DFT results

| compound | space group | case | theory | remark | result |
|---|---|---|---|---|---|
| rutile TiO2 | P42/mnm | vacancy of Ti, charge -4, atom: O with 2 Ti at 1.82 Å, 2.1 Å from the defect | DFT-r2SCAN | - | QTAIM atomic charge of O in the ground state -1.00 e; change in O Bader charge relative to the perfect crystal 0.17 e |
| OH/H-terminated Ge(100)-(2×1) (one of each per dimer, all OH on the same side of the dimer row) | - | surface O atom (bonded to H and Ge, and to Si of the adsorbate; donating an H bond to Cl; level with the adsorbate-free surface's top heavy atom) beside reacted SiMe3Cl (split into C3H9Si (on O) and Cl (with no bond to the surface)), surface concentration Γ = 0.78 nm⁻² | r²SCAN on r²SCAN+rVV10 geometries | other products may be lower | atoms-in-molecules (AIM) charge on O in the ground state -1.45 e; O Bader charge (core-hole state, incl. hole charge) -0.89 e |
| monoclinic ZrO$_2$ | P2$_1$/c, monoclinic | H$_{\mathrm{i}}$–O$_{\mathrm{i}}$ pair, charge +1, on the O site with 3 Zr at 2.05 to 2.16 Å, atom: O with 1 O at 1.49 Å and 3 Zr at 2.21 to 2.23 Å, bonded to the defect's own O | DFT-r2SCAN | - | QTAIM atomic charge of O in the ground state -0.72 e; change in O Bader charge relative to the perfect crystal 0.58 e |
| amorphous Al2O3 with 7.2 OH per nm² | - | surface O atom (bonded to Mo of the adsorbate; 2.0 Å above the adsorbate-free surface's top heavy atom) beside reacted MoF6 (split into F5MoO (with O from the slab, with no bond to the surface) and F (on Al)), coverage 0.90 per nm² | r²SCAN on r²SCAN+rVV10 geometries | one small patch, and a learned potential made the glass; the surface is metastable, as it has a lower form; includes a rearrangement of the slab; other products may be lower | atoms-in-molecules (AIM) charge on O in the ground state -0.68 e |